r²SCAN predicts that Mo<sub>3</sub>Ni<sub>2</sub>O<sub>8</sub> (space group P6<sub>3</sub>mc) has a formation energy of -1.82 eV/atom.
r²SCAN predicts that O<sub>4</sub>ScY (space group P-1) has a formation energy of -3.17 eV/atom.